DFT results

Crystal & Space group & Case & observed & Functional & Remark & Result \\
\hline
sperrylite (PtAs$_2$) & - & - & band gap = 0.8 eV (polycrystal, thermal gap, approximate, sintered sample, from 700-1000 K data, resistivity vs temperature) & HSE06 hybrid DFT & - & theoretical bandgap 0.68 eV \\
Eu3Hg2 & P4/mbm & - & - & r2SCAN meta-GGA & - & ρ$_{calc}$ 8.82 g cm⁻³; formation energy ΔE$_{cp}$ relative to the most competing phases 21 meV per atom; cohesive energy E$_c$ 1.98 eV per atom; total DOS at the Fermi energy 1.28 per eV per atom \\
CsAu$_3$O$_2$ & P$\bar{3}$m1 & - & - & r2SCAN+rVV10 & - & incompressibility 16 GPa \\
LiNbO3-type MnSnO$_3$ & - & - & - & r2SCAN+U & - & maximum altermagnetic spin splitting 0.14 eV; average altermagnetic spin splitting 0.033 eV; altermagnetic (AM) stabilisation energy ΔE = min(E$_{non}$-AM) − min(E$_{AM}$) 4.5 meV per magnetic atom \\
CsCo$_2$As$_2$ & I4/mmm & compare: mixture & - & DFT (PBE) & - & bandgap (GGA-PBE) 0.00 eV \\
Cr$_2$TiSe$_4$ & C2/m & - & - & r2SCAN meta-GGA & - & formation enthalpy -1.01 eV per atom \\
ErScNi$_4$ & F$\bar{4}$3m & - & - & DFT (PBE) & 4f moments left out & net spin moment 0.00 Bohr magnetons per atom \\
Ta$_3$Ni & I$\bar{4}$ & - & - & DFT (PBE) & - & net spin moment 0.00 Bohr magnetons per atom \\
KOsI$_6$ & R$\bar{3}$ & - & - & r2SCAN+rVV10 & - & ρ$_{calc}$ 5.61 g cm⁻³; formation energy ΔE$_{cp}$ relative to the most competing phases 105 meV per atom; cohesive energy E$_c$ 2.61 eV per atom \\
V3Cr2B2C3 & Cmmm & - & - & r2SCAN meta-GGA & - & theoretical bandgap 0.00 eV \\
FeB$_3$O$_6$ & R$\bar{3}$c & - & - & r2SCAN+U & - & formation enthalpy -2.35 eV per atom \\
SrLaVTcO6 & P21 & - & - & r2SCAN meta-GGA & - & atomic volume 12.2 A^3/atom \\
K2HfSb2 & Ibam & - & - & r2SCAN meta-GGA & - & atomic volume 40.0 A^3/atom \\
LuMg$_2$TaN$_4$ & C2/c & - & - & r2SCAN meta-GGA & - & formation enthalpy -1.46 eV per atom \\
CrSi$_2$N$_4$ & P6$_3$/mmc & - & - & r2SCAN meta-GGA & - & atomic volume 9.9 A^3/atom \\
CsLiWS$_4$ & I$\bar{4}$ & - & - & r2SCAN+rVV10 & - & formation enthalpy -1.10 eV per atom \\
Cs$_2$Ni$_3$S$_4$ & P6$_3$/mmc & - & - & r2SCAN+rVV10 & - & incompressibility 31 GPa \\
NiAl$_3$O$_6$ & P1 & - & - & r2SCAN+U & - & shear modulus G 131 GPa; Young's modulus (Y) 333 GPa \\
AgBrCl$_4$ & Pccm & - & - & DFT (PBE) & - & formation enthalpy -0.18 eV per atom \\
SrMg$_2$N$_2$ & P$\bar{3}$m1 & - & - & r2SCAN meta-GGA & - & atomic volume 14.3 A^3/atom \\
Li$_2$Mn$_2$Hg$_{13}$O$_3$ & P$\bar{1}$ & - & - & r2SCAN meta-GGA & - & net spin moment 0.00 Bohr magnetons per atom \\
Re$_2$NiIr & Cmcm & - & - & r2SCAN meta-GGA & - & shear modulus G 157 GPa; Young's modulus (Y) 410 GPa \\
RaThO$_3$ & Pnma & - & - & r2SCAN meta-GGA & - & net spin moment 0.00 Bohr magnetons per atom \\
MnS & P4/nmm & - & MnS (α, Fm-3m): ordered moment = 5 μB (for Mn, low temperature, neutron diffraction) & r2SCAN+rVV10 & - & highest magnetic moment on any atom 3.99 μB; saturation magnetization 0.00 T; energy of the lowest non-ferromagnetic order relative to the ferromagnetic state -373.5 meV per magnetic atom \\